First-principles data

r2SCAN gives tetragonal GaLa2OY (P4/mmm, no. 123) an unscreened Drude plasma frequency ħω_p of 3.82 eV, an energy of the lowest-lying plasmon of 8.48 eV, a −ε′/ε″ (633 nm) of 0.46, a solar energy absorption of an opaque layer of 42 %, a T_lum (film thickness 10 nm) of 29 % and a width of the energy range where the principal components of Re ε differ in sign of 0.00 eV. r²SCAN+rVV10 predicts that tetragonal Br6H16HgN4 (P4/mnc, no. 128) has a calculated E_gap of 2.50 eV. r2SCAN predicts that tetragonal AuPdZr2 (P4/mmm, no. 123) has a plasma frequency of 6.51 eV, a root mean square (RMS) electron velocity on the Fermi surface of 5.72 ×10⁵ m/s, a product of electrical resistivity ρ and carrier mean free path λ of 6.92 ×10⁻¹⁶ Ω m², an ωp,min of 6.35 eV, a max. plasma freq. of 6.59 eV and a ρ0λ along the best axis of 6.66 ×10⁻¹⁶ Ω m². r2SCAN gives LiLa(CN2)2 (P21/m) a N 2p orbital occupancy per atom of 3.9 and a VBM-referenced center of mass of the occupied N 2p partial DOS of -3.03 eV. r2SCAN gives orthorhombic BPdTa (Cmcm, no. 63) a density of states at the Fermi energy of 0.34 per eV per atom. r2SCAN gives tetragonal AlIn8La2 (P4/mmm, no. 123) an ε2 at 3 eV excluding the intraband (Drude) term of 9.9 and an ε2 at 5 eV excluding the intraband (Drude) term of 5.7. r2SCAN gives rhombohedral GaRh2Y (R-3m, no. 166) a ρ × λ (worst axis) of 31.6 ×10⁻¹⁶ Ω m². r2SCAN gives cubic Be3Cd4O12SeSi3 (P-43n, no. 218) an average volume of cadmium atoms by Bader partitioning of 17.8 Å^3, an average volume of beryllium atoms by Bader partitioning of 1.4 Å^3, an average volume of silicon atoms by Bader partitioning of 2.8 Å^3, an average volume of oxygen atoms by Bader partitioning of 15.8 Å^3 and an average volume of selenium atoms by Bader partitioning of 35.8 Å^3. r2SCAN predicts that Na3MoO3F3 (R3) has a compression modulus of 51 GPa. r2SCAN predicts that hexagonal Au2Zr (P6/mmm, no. 191) has a zz component of the Zr electric-field-gradient tensor in its principal axis system of 4.05 ×10²¹ V/m², a zirconium electric field gradient (EFG) asymmetry parameter of 0.00, an absolute value of the nuclear quadrupole coupling constant of zirconium of 17.2 MHz and a frequency of the uppermost Zr NQR line of 5.17 MHz. r2SCAN gives monoclinic Au5Bi2Ge2 (C2/m, no. 12) an unscreened Drude plasma frequency ħω_p of 4.23 eV, a minimum unscreened plasma energy over polarizations of 3.42 eV, an energy of the lowest-lying plasmon of 11.37 eV, a −ε′/ε″ (633 nm) of 0.36, a solar energy absorption of an opaque layer of 34 % and a T_lum (film thickness 10 nm) of 18 %. r2SCAN gives tetragonal Ag2Si2Y (I4/mmm, no. 139) a G of 58.7 GPa, a modulus of elasticity in tension of 149 GPa, a Poisson's ratio (μ) of 0.27, a density ρ of 6.52 g cm⁻³, a bulk modulus (K) of 106 GPa and a universal elastic anisotropy index of 0.11. r2SCAN predicts that tetragonal Ca5LaSr4 (P4/mmm, no. 123) has a density ρ of 2.39 g cm⁻³. r2SCAN predicts that rhombohedral AlAu6Sr (R-3m, no. 166) has a ΔEf of -0.41 eV atom⁻¹. r²SCAN shifted to the HSE06 gap predicts that orthorhombic ordered Sn0.75Ge0.25O2 (Immm, no. 71) has a n (E ∥ a, λ = 589 nm) of 2.03, a RI at 589 nm (along b) of 1.96 and a refractive index along the c axis at 589 nm of 1.95. r2SCAN gives hexagonal BBaF2InO3 (P63/m, no. 176) a r2SCAN Eg w/o SOC of 4.42 eV. r2SCAN gives cubic CeMnNi4 (F-43m, no. 216) a Ce 5d orbital occupancy per atom of 3.2, a centroid of the occupied Ce 5d PDOS (EF = 0) of -2.93 eV, a Ce 4f orbital occupancy per atom of 1.1, a centroid of the occupied Ce 4f PDOS (EF = 0) of -1.17 eV, a Mn 3d orbital occupancy per atom of 5.4 and a centroid of the occupied Mn 3d PDOS (EF = 0) of -3.35 eV. r2SCAN predicts that orthorhombic LaPt4Zn (Cmmm, no. 65) has a stiffness coefficient c11 of 261 GPa, a stiffness coefficient c12 of 120 GPa, a stiffness coefficient c13 of 126 GPa, a stiffness coefficient c22 of 243 GPa, a stiffness coefficient c23 of 114 GPa and a stiffness coefficient c33 of 303 GPa. r2SCAN gives Sr5AgZn4 (P4/mmm) a G of 17.7 GPa, a modulus of elasticity in tension of 44.0 GPa, a Poisson's ratio (μ) of 0.25, a density ρ of 4.56 g cm⁻³, a bulk modulus (K) of 28.7 GPa and a universal elastic anisotropy index of 0.07. r²SCAN + SOC gives trigonal CaO6SbV (P-31c, no. 163) a bandgap (r2SCAN, SOC included) of 2.06 eV. r2SCAN predicts that trigonal Ag2CaSrZn2 (P-3m1, no. 164) has an ε2 at 0.5 eV excluding the intraband (Drude) term of 49, an ε2 at 0.75 eV excluding the intraband (Drude) term of 32, an ε2 at 1 eV excluding the intraband (Drude) term of 17, an ε2 at 1.25 eV excluding the intraband (Drude) term of 21, an ε2 at 1.5 eV excluding the intraband (Drude) term of 18 and an ε2 at 2 eV excluding the intraband (Drude) term of 8.4. r2SCAN gives orthorhombic ErPt (Pnma, no. 62) an absorption cross section per unit volume of a small sphere in water from 400 to 700 nm of 16 μm²/μm³ and an absorption cross section per unit volume of a small sphere in water from 700 to 1350 nm of 6.3 μm²/μm³. r2SCAN predicts that Sc3RhIr2Sn3 (P-62m) has a Sc 3d projected DOS at the Fermi level (states/eV per Sc atom) of 0.43, a Rh 4d projected DOS at the Fermi level (states/eV per Rh atom) of 0.46, an Ir 5d projected DOS at the Fermi level (states/eV per Ir atom) of 0.39, a Sn 5s projected DOS at the Fermi level (states/eV per Sn atom) of 0.013 and a Sn 5p projected DOS at the Fermi level (states/eV per Sn atom) of 0.33. r2SCAN predicts that monoclinic Au3In2Zn2 (C2/m, no. 12) has a density of states at the Fermi energy including spin-orbit interaction of 0.30 per eV per atom.